Simulation summary

r2SCAN+rVV10 gives the (010) facet of S5Sn2Tl2 [C2/c] a surface energy σ of 0.35 J m-2.